Crystal; System; Theory; Remark; IAO partial charge on Si in the ground state [e]
Si(001)–SiO2 interface model 3; "Si atom (bonded to 1 F at 1.58 Å and 3 O at 1.60 to 1.62 Å; bonded to the added F; 3.6 Å into the amorphous SiO2 from the interface) at a Si dangling bond (backed by three O) with added F (charge 0; 3.9 Å into the amorphous SiO2 from the interface) in a stack"; HSE06 hybrid DFT; one small model of the interface; 1.92
SiO2 on 3C-SiC(001); "Si atom (bonded to 4 O at 1.59 to 1.62 Å; 4.0 Å into the amorphous SiO2 from the interface) in a stack"; HSE06 hybrid DFT; one small model of the interface; 1.85
HfO2/SiO2 on Si(001) (model 2); "Si atom (bonded to 4 O at 1.61 to 1.64 Å; 2.3 Å into the amorphous SiO2 from the SiO2/HfO2 interface nearest the channel's upper face) in a stack"; HSE06 hybrid DFT; one small model of the interface; 1.78